Calculated properties

Task: estimate the DFT (LDA) result for ScMnAu2 (space group No. 123) (remark: not the ground state).
Answer: density of states within about 0.2 eV of the Fermi level 1.054 states/eV per atom, mean Fermi velocity 3.449 10⁵ m/s, spin polarisation near the Fermi level -35.46 % and largest spin moment on one atom 3.439 μB

Q: What does DFT (r2SCAN) give for CdSrPBr (space group No. 160)?
A: The density is 4.431 g/cm³, the mean distance to the nearest neighbour is 2.834 Å, the lattice constant a is 4.327 Å, the lattice constant c is 21.56 Å and the mean distance from the Cd site to its 6 nearest neighbours is 3.072 Å.

Task: estimate the SevenNet-0 (machine-learned potential) result for LaYCu2Si2 (space group P-3m1).
Answer: energy of formation -0.7 eV per atom

Q: What does DFT (r2SCAN) give for ordered AgCd0.5Hg1.5GaS4 (space group No. 1) (at 8 GPa)?
A: The volume is 21 Å³ per atom.

Q: What does PET-MAD-S 1.6+D3(BJ) (machine-learned potential) give for digallium pentatelluride (space group No. 36) (+1.6% uniaxial strain along [100])?
A: The volume is 32 Å³ per atom.

Task: estimate the r2SCAN-L result for Ga4Al4Se7S (space group P3m1) (at 1.5 GPa).
Answer: calculated band gap 1.3 eV

Q: What does DFT-PBEsol give for MgBi2O4 (space group No. 12) (on the lattice of CdBi2O4) (remark: doubtful)?
A: The hole mass (harmonic mean over directions) is 1.006 m_e.

Task: estimate the DFT (r2SCAN) result for BaCaSr2Zn2Bi4 (space group Cm) (+3% biaxial strain in the (001) plane).
Answer: energy relative to the unstrained cell 10.78 meV/atom and mean in-plane stress, positive in tension 1.710 GPa

Task: estimate the DFT-PBEsol result for FeB-type TiSi (space group Pnma) (+3% shear strain between [010] and [001]).
Answer: density of states within about 0.2 eV of the Fermi level 0.301 states/eV per atom, energy relative to the unstrained cell 4.035 meV/atom and shear stress 2.957 GPa

Q: What does DSH give for tetragonal scheelite BVO (+1.6% biaxial strain in the (001) plane, other dimensions held)?
A: The calculated smallest direct gap is 4.232 eV.

Task: estimate the hybrid DFT (HSE06) result for SrAuP (space group P-6m2).
Answer: calculated band gap 0.0 eV

Task: estimate the MACE-MPA-0 (machine-learned potential) result for Sc2PtGa (space group No. 123).
Answer: shear modulus (Hill average) 38.55 GPa, Young's modulus (Hill average) 101.6 GPa, elastic constant C11 125.3 GPa, elastic constant C12 92.53 GPa, elastic constant C13 69.94 GPa and elastic constant C33 122.5 GPa